First-principles data

Crystal	Symmetry	Case	Method	Remark	Result
AlN(10$\bar{1}$0) with one OH on each surface Al atom and one H on each surface N atom	-	Cl atom (bonded to Si; accepting an H bond from N; one of 2 alike) of intact adsorbed SiH2Cl2, coverage 1.08 per nm²	r²SCAN ΔSCF on r²SCAN+rVV10 geometries	its lab check passed, but had no case like this; the surface is metastable, as it has a lower form	Cl 2p3/2 BE (vs. E$_{vac}$ of the adsorbate-free surface, one-point calibration to experiment) 203.15 eV
amorphous SiO2 with one OH group to six Si (modelled as Si36O75H6)	-	reaction Si-O + HBr → Si-Br + H-O of one molecule with one Si-O bond, at one 1.59 Å bond picked as typical, with the attacked Si bonded to 4 O, and the leaving O to 2 Si at an angle of 172° to the bond	r²SCAN+rVV10	the glass is a bond-switching model; the attacked bond doesn't fully break	calculated transition-state band gap at Γ 4.70 eV; calculated E$_g$ (supercell, Γ, product state) 5.05 eV
polar orthorhombic (Pca21) ZrO2 with Mg on 6.25% of the cation sites and compensating vacancies on 3.12% of the O sites	-	clamped to the polar phase's (111) plane at +2% biaxial strain, in its own lowest orientation, one quasi-random Zr30Mg2O62 cell	r²SCAN+rVV10	the best-oriented polar phase is strongly distorted	CN_eff(Mg) 5.1; mean bond distance of Mg to its bonded neighbours 2.072 Å; CN_eff(Zr) 6.4; mean bond distance of Zr to its bonded neighbours 2.142 Å; CN_eff(O) 3.3; mean bond distance of O to its bonded neighbours 2.140 Å
amorphous GeS$_2$ network	-	reaction S-S + H2O → S-OH + H-S of one molecule with one S-S bond, at one 2.05 Å bond picked for a low product, with the attacked S bonded to 2 S, and the leaving S to 1 S and 1 Ge at an angle of 98° to the bond, at the transition state	r²SCAN+rVV10	a learned potential made the glass	atoms-in-molecules (AIM) charge on the S undergoing attack 0.26 e; leaving S Bader charge -0.80 e; Bader charge on the O atom of the molecule -1.09 e; net atomic charge of the transferred H from Bader analysis 0.56 e
polar orthorhombic (Pca21) ZrO2 with Sc on 12.5% of the cation sites and W on 6.25% of the cation sites	-	stress-free, one quasi-random Zr26Sc4W2O64 cell, uniform polarization reversal through the tetragonal structure	LDA	not checked against measurements	ΔE$_{sw}$ (switching barrier) 29.9 meV per formula unit; energy of the polarization-reversed state with respect to the starting state, for a fixed dopant arrangement -1.0 meV per formula unit; spontaneous polarization P$_s$ (half the switched charge along c) 54.4 μC/cm²
H/Si(100)-(2×1) at 1 ML coverage (one H on each dimerized Si)	-	band of the Si-H stretch of SiH bonded to three Si (5 modes per cell) at the reacting site before the step Si-H* + MoOCl4 → Si-MoOCl3* + HCl, 1.2 nm² cell	PBEsol	-	average bond length for the stretching mode 1.506 Å
m-hafnia	-	pair made of a F atom occupying an O lattice site and a La atom occupying a Hf lattice site, charge -1, spin 1/2, on the O site with 3 Hf at a mean 2.08 Å, about C1 symmetry, nucleus: Hf with 7 O at 2.07 to 2.25 Å, 3.17 Å from the atom with the most spin	r²SCAN on HSE06 geometries	this charge is never the stable one	atomic spin population (Voronoi partitioning) 0.168 electrons
gaseous SiHClBr2	-	name: dibromochlorosilane	binary-encounter-Bethe (BEB) theory on G0W0 levels//ωB97X-D3(BJ)	not checked against measurements	electron kinetic energy at the ionisation cross-section peak (E$_{peak}$) 64 eV
single CuInP$_2$S$_6$-type layer of CuYP$_2$Se$_6$	-	in a form with the mobile ion in the middle plane, moved towards the phosphorus, on the polar form's lattice	r²SCAN+rVV10	not checked against measurements	energy difference ΔE vs. the polar structure 24.95 meV per 10-atom cell
aqueous SiF3-AsH2	-	before any attack on the bond shown by the dash	ωB97M-V/SMD//B3LYP-D4	-	bond order (Wiberg) of the Si–As linkage to the departing fragment 1.01; IAO charge on the central Si atom 1.74 e; q$_{IAO}$(leaving As) -0.01 e; HOMO energy -10.052 eV; LUMO level (possibly a diffuse orbital) 0.821 eV
reaction Ru(chd)(CO)3* → Ru(CO)3* + chd* on Ru(0001) precovered with 3.8 CO per nm²	-	1.59 nm² cell, chd: 1,3-cyclohexadiene	r²SCAN+rVV10//rev-vdW-DF2	the same calculation in rev-vdW-DF2 missed its lab check on clean surfaces' barriers; only an estimate, as no saddle converged; the clean surface's value is doubtful	change in apparent activation energy relative to the clean surface, both measured from the gas phase 0.07 eV
layer of F adatoms on Si-terminated IrSi(011)	-	axes b < a < c, 5.1 F atoms/nm²	RPBE on rescaled rev-vdW-DF2 geometries	the same calculation in rev-vdW-DF2 missed its lab check on pure metals	E$_{ads}$ per F atom vs. gas-phase HF − ½ H$_2$, negative when exothermic -1.39 eV
α-cristobalite SiO$_2$(101) surface with 4.9 single silanol groups per nm²	-	band of the Si-O stretch of O bonded to Hf and Si (mixed with the O-C stretch of CH3 bonded to O; one mode per cell) at the reacting site after the step O-H* + Hf(OMe)4 → O-Hf(OMe)3* + MeOH, 1.6 nm² cell	PBEsol	such values missed their lab check in r2SCAN+rVV10; the product may have lower forms	harmonic vibrational frequency 1027 cm-1
amorphous In-Ga-Zn-O (In:Ga:Zn = 2:1:2)	-	O atom (bonded to 1 In, 2 Ga and 1 Zn; 3.78 Å from the defect) at an O vacancy (charge +2; the missing O was bonded to 2 In, 1 Ga and 1 Zn; nearest metals Ga at 2.1 Å, Zn at 2.4 Å, In at 2.4 Å, In at 2.7 Å and Ga at 3.0 Å)	HSE06 on r²SCAN geometries	such values missed their lab check; a learned potential made the glass; includes a lasting rearrangement of the glass	electric quadrupole coupling constant C_Q of the O-17 nucleus -3.39 MHz
C (carbon)	Fd$\bar{3}$m, cubic	pair made of substitutional Si and interstitial C, charge +1, spin 1/2, about Cs symmetry, nucleus: C with 3 C at 1.30 to 1.40 Å, part of the defect, 1.3 Å from the atom with the most spin	PBEsol on HSE06 geometries	-	isotropic HFCC for ¹³C -14.5 MHz; dipolar part of the ¹³C hyperfine interaction, (A∥ − A$_{iso}$)/2 -0.31 MHz; atomic spin population (Voronoi partitioning) 0.024 electrons
C diffusion along the Σ9 (114)[1-10] symmetric tilt grain boundary in bcc Mo	-	-	PBEsol	the same calculation in r2SCAN missed its lab check	segregation energy referenced to the solute's lowest-energy site in bulk Mo (negative values favor segregation) -2.77 eV